Simulation summary

crystal  space group  system  theory  remark  result
Rb2PdF6  Fm-3m  Ba on Rb's site  r2SCAN with HSE06 band edges  further charges may be stable; Its formation energy is below zero at every Fermi level, so either the crystal takes up this defect in bulk, or a competing phase that would limit it isn't listed  0–0 transition energy for hole capture starting from charge state 0 2.25 eV; structural relaxation energy after a defect of charge 0 captures a hole 1.52 eV; average vibrational quantum for hole capture by a center of charge 0 43 meV; lower bound on the Huang–Rhys factor S for hole capture in charge state 0 35.3; classical hole capture barrier from the configuration coordinate diagram (initial charge 0) 0.09 eV; vertical emission energy for radiative hole capture by the 0 state 0.73 eV
(0001)-oriented Cr6C2N surface  P-31m  outermost layer N, subsurface 2 Cr  DFT (r2SCAN)  -  electron work function 5.01 eV